HSE06, on r²SCAN's cells run on Sr2CaMoO6 [P21/c] finished: dE_g/dP (HSE06) = 13.6 meV per GPa, volume deformation potential aV of the HSE06 gap = -1.71 eV